## SrSnP2O8 in P-3
SevenNet-l3i5 (machine-learned potential) results
shear modulus (Hill average): 25.03 GPa
Young's modulus (Hill average): 63.65 GPa
Poisson's ratio (Hill average): 0.271
longitudinal speed of sound in a polycrystal: 4.418 km/s
transverse speed of sound in a polycrystal: 2.475 km/s
elastic Debye temperature: 345.1 K

## ScCsSeTe in #160
PET-MAD-S 1.6 (machine-learned potential) results
shear modulus (Hill average): 18.85 GPa
Young's modulus (Hill average): 47.95 GPa
elastic constant C11: 58.20 GPa
elastic constant C12: 22.20 GPa
elastic constant C13: 18.32 GPa
elastic constant C33: 83.50 GPa

## Al$_{4}$CuTi$_{5}$ in #123
PET-OMat-S (machine-learned potential) results
shear modulus (Hill average): 55.01 GPa
Young's modulus (Hill average): 141.6 GPa
elastic constant C11: 165.3 GPa
elastic constant C12: 73.11 GPa
elastic constant C13: 94.86 GPa
elastic constant C33: 143.2 GPa

## AgKO$_{2}$ in #12
MACE-MPA-0 (machine-learned potential) results
shear modulus (Hill average): 15.03 GPa
Young's modulus (Hill average): 40.60 GPa
Poisson's ratio (Hill average): 0.351
longitudinal speed of sound in a polycrystal: 3.900 km/s
transverse speed of sound in a polycrystal: 1.869 km/s
elastic Debye temperature: 242.1 K

## Ga$_{5}$NAs$_{4}$ in #119
PET-MAD-S 1.6 (machine-learned potential) results
shear modulus (Hill average): 49.53 GPa
Young's modulus (Hill average): 122.8 GPa
elastic constant C11: 151.4 GPa
elastic constant C12: 32.35 GPa
elastic constant C13: 54.23 GPa
elastic constant C33: 122.8 GPa

## Rh$_{2}$AuTi$_{3}$ in #123
PET-OMat-S (machine-learned potential) results
shear modulus (Hill average): 50.90 GPa
Young's modulus (Hill average): 138.0 GPa
elastic constant C11: 218.9 GPa
elastic constant C12: 113.5 GPa
elastic constant C13: 136.4 GPa
elastic constant C33: 220.8 GPa

## Zn$_{7}$S$_{4}$Se$_{3}$ in #160
Stillinger-Weber (force field) results
shear modulus (Hill average): 31.23 GPa
Young's modulus (Hill average): 83.29 GPa
elastic constant C11: 124.4 GPa
elastic constant C12: 62.93 GPa
elastic constant C13: 60.13 GPa
elastic constant C33: 136.6 GPa

## NiCo$_{2}$Au$_{3}$O$_{6}$ in #12
SevenNet-l3i5 (machine-learned potential) results
remark: not the ground state
shear modulus (Hill average): 39.33 GPa
Young's modulus (Hill average): 108.7 GPa
highest zone-centre vibration of the computed cell: 628.9 cm⁻¹
Poisson's ratio (Hill average): 0.382
longitudinal speed of sound in a polycrystal: 4.502 km/s
transverse speed of sound in a polycrystal: 1.965 km/s

## Li$_{3}$La$_{2}$Ca in #123
SevenNet-0 (machine-learned potential) results
shear modulus (Hill average): 10.35 GPa
Young's modulus (Hill average): 27.18 GPa
elastic constant C11: 35.34 GPa
elastic constant C12: 21.49 GPa
elastic constant C13: 19.24 GPa
elastic constant C33: 28.71 GPa

## Ni$_{3}$Ca$_{2}$P$_{4}$ in #115
PET-OMat-S (machine-learned potential) results
shear modulus (Hill average): 66.80 GPa
Young's modulus (Hill average): 165.6 GPa
elastic constant C11: 190.6 GPa
elastic constant C12: 54.84 GPa
elastic constant C13: 67.01 GPa
elastic constant C33: 193.3 GPa

## VMg$_{2}$CaO$_{4}$ in #65
PET-OMat-S (machine-learned potential) results
remark: not the ground state
shear modulus (Hill average): 96.55 GPa
Young's modulus (Hill average): 233.4 GPa
highest zone-centre vibration of the computed cell: 561.9 cm⁻¹
energy of mixing from Mg3VO4 and Ca3VO4 in the Cmmm structure: 64.74 meV/atom
Poisson's ratio (Hill average): 0.209
longitudinal speed of sound in a polycrystal: 8.317 km/s

## AuIrTi$_{4}$ in #123
PET-OMat-S (machine-learned potential) results
shear modulus (Hill average): 60.45 GPa
Young's modulus (Hill average): 159.2 GPa
elastic constant C11: 224.9 GPa
elastic constant C12: 97.50 GPa
elastic constant C13: 128.4 GPa
elastic constant C33: 158.3 GPa

## PbAlRe in #107
PET-OMat-S (machine-learned potential) results
shear modulus (Hill average): 80.58 GPa
Young's modulus (Hill average): 196.0 GPa
elastic constant C11: 243.4 GPa
elastic constant C12: 92.86 GPa
elastic constant C13: 62.24 GPa
elastic constant C33: 152.0 GPa

## AlZnTi$_{4}$N$_{2}$ in #187
PET-OMat-S (machine-learned potential) results
shear modulus (Hill average): 90.65 GPa
Young's modulus (Hill average): 221.7 GPa
elastic constant C11: 256.6 GPa
elastic constant C12: 64.13 GPa
elastic constant C13: 77.96 GPa
elastic constant C33: 247.6 GPa

## Ba2RhNbO6 in Fm-3m
GGA-PBEsol results
shear modulus (Hill average): 96.48 GPa
Young's modulus (Hill average): 245.9 GPa
elastic constant C11: 343.7 GPa
elastic constant C12: 100.6 GPa
elastic constant C44: 82.62 GPa

## ordered Y$_{2}$GeBr$_{0.5}$Cl$_{1.5}$ in #8
rVV10 results
shear modulus (Hill average): 17.43 GPa
Young's modulus (Hill average): 44.12 GPa
highest zone-centre vibration of the computed cell: 230.3 cm⁻¹
energy of mixing from Y2GeCl2 and Y2GeBr2 in the P-3m1 structure: 1.742 meV/atom
Poisson's ratio (Hill average): 0.266

## GaAlAsBi in Pmc21
GGA-PBEsol results
shear modulus (Hill average): 27.43 GPa
Young's modulus (Hill average): 70.24 GPa
Poisson's ratio (Hill average): 0.280
longitudinal speed of sound in a polycrystal: 3.919 km/s
transverse speed of sound in a polycrystal: 2.165 km/s
elastic Debye temperature: 239.4 K

## ScGd$_{3}$O in #221
SevenNet-0 (machine-learned potential) results
remark: not the ground state
shear modulus (Hill average): 23.92 GPa
Young's modulus (Hill average): 63.35 GPa
elastic constant C11: 107.6 GPa
elastic constant C12: 36.33 GPa
elastic constant C44: 18.22 GPa
Poisson's ratio (Hill average): 0.324

## TaAlBa$_{2}$O$_{6}$ in #225
PET-OMAD-S (machine-learned potential) results
shear modulus (Hill average): 97.29 GPa
Young's modulus (Hill average): 244.8 GPa
elastic constant C11: 260.2 GPa
elastic constant C12: 122.6 GPa
elastic constant C44: 122.8 GPa
highest zone-centre vibration of the computed cell: 769.3 cm⁻¹

## PtTiO$_{4}$ in #109
SevenNet-l3i5 (machine-learned potential) results
shear modulus (Hill average): 72.14 GPa
Young's modulus (Hill average): 195.5 GPa
elastic constant C11: 403.3 GPa
elastic constant C12: 44.40 GPa
elastic constant C13: 190.1 GPa
elastic constant C33: 406.1 GPa

## HfSi in #63
PET-OMAD-S (machine-learned potential) results
shear modulus (Hill average): 79.80 GPa
Young's modulus (Hill average): 201.7 GPa
Poisson's ratio (Hill average): 0.264
longitudinal speed of sound in a polycrystal: 4.924 km/s
transverse speed of sound in a polycrystal: 2.788 km/s
elastic Debye temperature: 361.1 K

## MgZn$_{6}$S$_{6}$Se in #160
PET-OMat-S (machine-learned potential) results
shear modulus (Hill average): 29.49 GPa
Young's modulus (Hill average): 76.83 GPa
elastic constant C11: 113.6 GPa
elastic constant C12: 44.41 GPa
elastic constant C13: 36.43 GPa
elastic constant C33: 122.5 GPa

## Sn$_{4}$Co$_{2}$Mn in #166
MACE-MPA-0 (machine-learned potential) results
shear modulus (Hill average): 15.05 GPa
Young's modulus (Hill average): 42.34 GPa
elastic constant C11: 88.59 GPa
elastic constant C12: 77.04 GPa
elastic constant C13: 55.53 GPa
elastic constant C33: 126.6 GPa

## GaCuTa$_{4}$ in #97
MACE-MPA-0 (machine-learned potential) results
shear modulus (Hill average): 57.10 GPa
Young's modulus (Hill average): 155.2 GPa
elastic constant C11: 252.8 GPa
elastic constant C12: 173.7 GPa
elastic constant C13: 138.2 GPa
elastic constant C33: 251.7 GPa

## ordered AuCd$_{0.5}$Zn$_{1.5}$Al$_{0.5}$Ga$_{0.5}$S$_{4}$ in #1
r²SCAN results
shear modulus (Hill average): 23.43 GPa
Young's modulus (Hill average): 61.95 GPa
Poisson's ratio (Hill average): 0.322
longitudinal speed of sound in a polycrystal: 4.152 km/s
transverse speed of sound in a polycrystal: 2.127 km/s

## In$_{2}$B$_{2}$P$_{3}$Sb in #160
PET-MAD-S 1.6 (machine-learned potential) results
shear modulus (Hill average): 42.47 GPa
Young's modulus (Hill average): 108.7 GPa
elastic constant C11: 136.2 GPa
elastic constant C12: 48.74 GPa
elastic constant C13: 44.26 GPa
elastic constant C33: 204.8 GPa

## ordered Mg$_{0.25}$Hg$_{0.75}$Se in #121
PET-MAD-S 1.6+D3(BJ) (machine-learned potential) results
shear modulus (Hill average): 13.10 GPa
Young's modulus (Hill average): 36.07 GPa
elastic constant C11: 57.92 GPa
elastic constant C12: 44.15 GPa
elastic constant C13: 44.16 GPa
elastic constant C33: 58.30 GPa

## Pt$_{3}$Rb$_{2}$Te$_{4}$ in #69
PET-MAD-S 1.6 (machine-learned potential) results
shear modulus (Hill average): 8.61 GPa
Young's modulus (Hill average): 22.17 GPa
Poisson's ratio (Hill average): 0.287
longitudinal speed of sound in a polycrystal: 1.994 km/s
transverse speed of sound in a polycrystal: 1.089 km/s
elastic Debye temperature: 113.7 K

## CuMg$_{4}$Si in #97
PET-OMat-S (machine-learned potential) results
shear modulus (Hill average): 19.93 GPa
Young's modulus (Hill average): 53.07 GPa
elastic constant C11: 79.98 GPa
elastic constant C12: 49.89 GPa
elastic constant C13: 39.73 GPa
elastic constant C33: 62.35 GPa

## InSbO$_{3}$ in #160
MACE-MPA-0 (machine-learned potential) results
shear modulus (Hill average): 15.26 GPa
Young's modulus (Hill average): 42.40 GPa
elastic constant C11: 133.5 GPa
elastic constant C12: 83.25 GPa
elastic constant C13: 26.84 GPa
elastic constant C33: 78.05 GPa

## K$_{3}$Rb$_{3}$TeS$_{2}$Se$_{3}$ in #146
PET-OMat-S (machine-learned potential) results
shear modulus (Hill average): 6.20 GPa
Young's modulus (Hill average): 16.19 GPa
highest zone-centre vibration of the computed cell: 347.5 cm⁻¹
energy of mixing from RbKTeSe and RbKSSe in the P3m1 structure: 4.756 meV/atom
Poisson's ratio (Hill average): 0.307
longitudinal speed of sound in a polycrystal: 2.774 km/s

## SrNaSeCl in #160
PET-OMat-S (machine-learned potential) results
shear modulus (Hill average): 5.18 GPa
Young's modulus (Hill average): 14.34 GPa
elastic constant C11: 46.88 GPa
elastic constant C12: 16.37 GPa
elastic constant C13: 10.43 GPa
elastic constant C33: 26.01 GPa